First-principles data

When Al2CN (No. 164) is calculated with DFT (r2SCAN), the D_calc is 3.13 g/cm^3, the energy of cohesion is 5.31 eV/atom and the N(E_F) is 0.13 per eV per atom.